## cubic LuH2, +3% [001]/[110] shear strain
AM05 results
density of states within about 0.2 eV of the Fermi level: 0.192 states/eV per atom
mean Fermi velocity: 7.226 10⁵ m/s
energy relative to the unstrained cell: 2.224 meV/atom
shear stress: 2.343 GPa

## ScCaTeSe (space group R3m)
HSE06 results
density of states within about 0.2 eV of the Fermi level: 0.430 states/eV per atom
mean Fermi velocity: 5.108 10⁵ m/s

## InAuPd4 (space group C2/m), pressure: 6 GPa
WC results
density of states within about 0.2 eV of the Fermi level: 0.472 states/eV per atom

## NiRu2Hf3 (space group P4/mmm)
HSE06 results
density of states within about 0.2 eV of the Fermi level: 0.592 states/eV per atom

## TiTa3N2 (space group P3m1)
r²SCAN results
density of states within about 0.2 eV of the Fermi level: 0.410 states/eV per atom
Drude plasma energy (mean over directions): 5.229 eV
Drude plasma energy (in the basal plane): 4.635 eV
Drude plasma energy (along c): 6.251 eV
resistivity times mean free path, ρλ (mean over directions): 11.54 10⁻¹⁶ Ω m²
resistivity times mean free path, ρλ (in the basal plane): 14.19 10⁻¹⁶ Ω m²

## ordered Ta0.5Nb1.5Au (space group Amm2)
r²SCAN results
density of states within about 0.2 eV of the Fermi level: 0.616 states/eV per atom

## CoGeSTe (space group Cm), in the SnGeSTe lattice
optB86b-vdW results
density of states within about 0.2 eV of the Fermi level: 0.637 states/eV per atom
spin polarisation near the Fermi level: -62.30 %
largest spin moment on one atom: 1.518 μB

## SnAg4Sb (space group P4/mmm)
r2SCAN+SOC results
remark: doubtful
density of states within about 0.2 eV of the Fermi level: 0.329 states/eV per atom

## Sn2Ni3Cu3 (space group Fmmm), biaxially strained by +3% in the (100) plane
r²SCAN results
density of states within about 0.2 eV of the Fermi level: 0.543 states/eV per atom
mean in-plane stress, positive in tension: 2.751 GPa

## PtCu2 (space group Cmcm)
r²SCAN results
density of states within about 0.2 eV of the Fermi level: 0.279 states/eV per atom
Drude plasma energy (mean over directions): 5.663 eV
resistivity times mean free path, ρλ (mean over directions): 11.81 10⁻¹⁶ Ω m²

## RhV8 (space group I4/mmm), -1.2% [001] uniaxial strain
r²SCAN results
density of states within about 0.2 eV of the Fermi level: 1.126 states/eV per atom
energy relative to the unstrained cell: 1.336 meV/atom
uniaxial stress, positive in tension: -2.191 GPa

## AlSnMn (space group P42/mmc)
HSE12s results
density of states within about 0.2 eV of the Fermi level: 0.369 states/eV per atom
spin polarisation near the Fermi level: 0.78 %
largest spin moment on one atom: 4.289 μB